r²SCAN gives HfO2-ZrO2-La2O3-Y2O3 glass (molar ratio 63.6:22.7:10.8:2.8) (remark: a learned potential made the glass) a static relative permittivity εr of 21.666.
r²SCAN predicts that amorphous Ta51La34Nb15 oxide (remark: a learned potential made the glass) has a static relative permittivity εr of 21.360.
r²SCAN gives SiO2-La2O3 glass (molar ratio 78:22) (remark: a learned potential made the glass) a static relative permittivity εr of 10.159.
r²SCAN gives amorphous Ti53Nb37La10 oxide (remark: a learned potential made the glass) a static relative permittivity εr of 28.556.
r²SCAN predicts that amorphous In43Sn39Zn18 oxide (remark: a learned potential made the glass) has a static relative permittivity εr of 15.825.
r²SCAN predicts that amorphous Al76La24 oxide (remark: a learned potential made the glass) has a static relative permittivity εr of 12.704.
r²SCAN predicts that amorphous Al62Si38 oxynitride with 12% N (remark: a learned potential made the glass) has a static relative permittivity εr of 7.351.
r²SCAN gives Te59Ga29Ge12 glass (remark: a learned potential made the glass) a static relative permittivity εr of 17.070.
r²SCAN gives La2O3-ZrO2 glass (molar ratio 51.5:48.5) (remark: a learned potential made the glass) a static relative permittivity εr of 24.466.
r²SCAN predicts that Si0.74Mg0.26O1.35N0.26 glass (remark: a learned potential made the glass) has a static relative permittivity εr of 6.137.
r²SCAN gives Se37As31Ge24Te8 glass (remark: a learned potential made the glass) a static relative permittivity εr of 13.866.
r²SCAN predicts that HfO2-Al2O3-SrO-TiO2 glass (molar ratio 58:13.6:18.2:10.2) (remark: a learned potential made the glass) has a static relative permittivity εr of 15.554.